DFT-r2SCAN run on O interstitial at the asymmetric Σ75 (3 -4 0)/(2 -11 10) grain boundary in fcc Cu (misorientation 52.2°), site ranked 13 of 96 from the most stable by a learned potential, 1.04 solute atoms per nm² (remark: not checked against measurements; may depend on the cell's size) finished: segregation energy from its most stable site in bulk Cu (negative if bound) = -1.06 eV